reaction Ni(CH2CHCH2)(Cp)* + H* → Ni(CH2CHCH2)* + CpH* on Ni-terminated δ-Ni2Si(100) (axes b < a < c) precovered with 7.6 H per nm², surface cell area 1.05 nm² by rev-vdW-DF2 (remark: this method missed its lab check on clean surfaces' barriers; the layer rearranges into a higher form than its reference, and a lower one may exist; an adsorbate's ring lies on the surface, and has nearly left its metal; the barrier may be too low, as DFT didn't follow the whole path; DFT didn't follow the whole path) => activation barrier with respect to the separately adsorbed reactants 0.50 eV
reaction Ir(CH2CHCH2)(CO)3(g) + 1/3 NH3(g) → Ir(s) + 3/2 C2H2(g) + 3 CO(g) + 3/2 H2(g) + 1/6 N2(g) by rev-vdW-DF2 (remark: this method missed its lab check, putting depositions too far uphill) => ΔE_elec of reaction 5.59 eV, reaction Gibbs energy at 200 °C with all gaseous species at partial pressures of 1 bar 1.81 eV, reaction Gibbs energy at 300 °C with all gaseous species at partial pressures of 1 bar 1.15 eV, reaction Gibbs energy at 400 °C with all gaseous species at partial pressures of 1 bar 0.48 eV
wurtzite aluminum nitride (P6_3mc, No. 186), C–Mg defect pair (C_{N}–Mg_{Al}), charge -1, spin 1/2, about C3v symmetry, nucleus: Al with 4 N at 1.90 to 1.93 Å, 2.82 Å from the atom with the most spin by HSE => e²qQ/h of ²⁷Al 4.02 MHz, ηQ 0.00, N↑ − N↓ in the atom's Voronoi cell 0.005 electrons, Np↑ − Np↓ in the atom's PAW sphere -0.002 electrons, d-projected spin magnetization within the atom's PAW sphere 0.001 electrons
dissociation of adsorbed SiH2I2 into adsorbed SiH2I and I on Br-covered, Si-terminated tetragonal WSi2(112) (6.4 Br nm⁻²), surface cell area 1.24 nm² by r²SCAN+rVV10//rev-vdW-DF2 (remark: the same calculation in rev-vdW-DF2 missed its lab check on clean surfaces' barriers; the surface itself rearranges; the layer rearranges into a higher form than its reference, and a lower one may exist; the layer has a lower arrangement that the search missed) => reverse reaction barrier with respect to separately adsorbed products 1.53 eV
substitutional nitrogen (N_O) near the interface in an amorphous HfO2-on-InGaZn4O7 stack, both layers amorphous, at a depth of 1.9 Å in amorphous InGaZn4O7 from interface 2, with 1 Ga, 1 In and 2 Zn nearest neighbors by HSE (remark: one site in one model; one charge is only metastable; the glass itself may hold the carrier; includes a wider rearrangement of the stack; not converged with the cell's size; this method missed its lab check) => ε(+3/+2) − E_VBM, a-InGaZn4O7 3.16 eV, depth of the (+3/+2) defect level below the conduction band edge of amorphous InGaZn4O7 -0.69 eV, ε(+3/+2) − E_VBM, a-HfO2 3.18 eV, depth of the (+3/+2) defect level below the conduction band edge of amorphous HfO2 2.37 eV
amorphous gallium zinc oxide with an atomic Ga:Zn ratio of 1:1, Ga atom (bonded to 4 O at 1.84 to 1.87 Å) (the higher in coupling of 2 such), melt-quench model no. 6, without defects by HSE06 on r²SCAN geometries (remark: such values missed their lab check; a learned potential made the glass) => ⁷¹Ga quadrupole coupling constant (C_Q) -4.5 MHz
pristine (-111) facet of m-ZrO2, C atom (bonded to 4 F) of intact adsorbed CF4, 0.75 nm⁻² coverage by r²SCAN ΔSCF on r²SCAN+rVV10 geometries (remark: its lab check passed, but had no case like this; less sure, as electrons probably drifted into a level that the hole pulls down) => binding energy Eb of the carbon 1s level with respect to the vacuum level of the surface without adsorbates (calibrated to one measured line) 301.26 eV
amorphous gallium zinc oxide with an atomic Ga:Zn ratio of 1:2, O atom (neighbours Ga at 1.87 Å (which has 4 O), Zn at 1.96 Å (4 O), Zn at 2.03 Å (4 O), Zn at 2.12 Å (4 O); 2.69 Å from the defect) at an O vacancy (charge +2; the missing O was bonded to 1 Ga and 2 Zn; nearest metals Zn at 2.3 Å, Zn at 2.6 Å, Ga at 2.9 Å, Zn at 3.1 Å and Zn at 3.1 Å), smeared by 1 eV, energy axis anchored to the peak position measured for ZnO by LAK with a full core hole on r²SCAN geometries (remark: not checked against measurements; a learned potential made the glass) => O K-edge XAS cross section at the maximum of the sole peak 1.31 Mb
thermal ALD of CuAl on Al/Cu-terminated η2-CuAl(001) (axes b < c < a) from [Cu(iPr-amd)]2, then Al(N(CH3)2)3, then H2, doses: 10 Pa for 2 s then 100 Pa for 10 s then 100 Pa for 10 s, with 5 s purges, iPr-amd: N,N'-diisopropylacetamidinate by a mean-field microkinetic model on r²SCAN+rVV10//rev-vdW-DF2 (worse than guessing on published processes) (remark: this model missed its lab check; growth from the precursor alone may be false; the precursor already loosens a ligand as it lands; the model has no sink for the precursor's carbon, so any that stays limits growth; the cycles deposit an excess of the co-reactant's metal, off the film's composition, with solid AlN favoured; the co-reactant alone keeps depositing its own metal) => net Al GPC at 400 °C 97000 atoms/nm², net Cu GPC at 400 °C 3.1 atoms/nm²
cell of 16 BaO formula units in the NaCl structure with 2 Ca substituting for Ba, one quasi-random cell, stress-free, space group Fmmm, pseudocubic axes a ≤ b ≤ c by PBEsol on r²SCAN+rVV10 geometries (remark: not checked against measurements; its symmetry isn't settled) => average a-axis dynamical effective charge of calcium 2.37 e, site-averaged b-axis Born effective charge of calcium 2.33 e, average dynamical effective charge of calcium in the c direction 2.33 e, average a-axis dynamical effective charge of barium 2.77 e, site-averaged b-axis Born effective charge of barium 2.78 e, average dynamical effective charge of barium in the c direction 2.78 e
stibnite (antimony trisulfide), N interstitial, Δμi = 0 for all elements, relative to the elemental phases by HSE (remark: a lower state may be missing; an unsure finite-size correction; not checked against measurements) => formation energy in the +5 charge state with the Fermi level at the valence band maximum 0.06 eV
reaction Co(Me-amd)2* + H* → Co(Me-amd)* + HMe-amd* on Co/Si-terminated CoSi2(110), HMe-amd: N,N'-dimethylacetamidine, Me-amd: N,N'-dimethylacetamidinate by r²SCAN+rVV10//rev-vdW-DF2 (remark: this method puts whole depositions too far uphill) => energy of reaction with all species adsorbed separately -2.14 eV